Crystal; Symmetry; System; Theory; Remark; Result
Ga₂HgS₄; C2, monoclinic; -; GGA-PBEsol; doubtful; mean distance to the nearest neighbour 2.322 Å
Cs2RbGe3I9; P-3m1; -; PET-OMAD-S (machine-learned potential); -; bulk modulus 19 GPa
Ti₂CS₂; I4/mmm, tetragonal; -; rVV10; -; volume 17.9 Å³/atom
ReVSe₄; P-6m2, hexagonal; constrained to the MoReSe₄ lattice; DFT-LDA; -; computed band gap 0.00 eV
YLa₅O₉; P3m1, trigonal; biaxial ε∥ = +1.5%, (11-20) plane; GGA-PBE; -; strain normal to the (11-20) plane -1.514 %
ScNbInC; P63mc; -; r2SCAN meta-GGA; -; formation energy -0.69 eV/atom
LuYO₃; P3m1, trigonal; biaxial ε∥ = -1%, (11-20) plane; HSE06@PBE; -; computed smallest direct gap 6.015 eV
LaBMnO₅; P3₁, trigonal; -; PBE+U; -; volume 12.5 Å³/atom
GaInSSe; -; freestanding sheet, +1% uniaxial strain along the shortest lattice vector; GGA-PBE; -; mean electron effective mass 0.20 m_e
Ta₄HfC₅; R-3m, rhombohedral; biaxial ε∥ = -0.5%, (0001) plane; GGA-PBEsol; -; "density of states within about 0.2 eV of the Fermi level 0.275 states/eV per atom; energy relative to the unstrained cell 1.082 meV/atom; mean in-plane stress, positive in tension -3.054 GPa"
hexagonal MgCsCl₃; P6₃/mmc, hexagonal; biaxial ε∥ = -1.5%, (0001) plane; DFT-LDA; -; volume 24.3 Å³/atom
Mo₂Ti₂CN; Imm2, orthorhombic; biaxial ε∥ = -0.8%, (100) plane; PET-OMat-S (machine-learned potential); -; volume 12.5 Å³/atom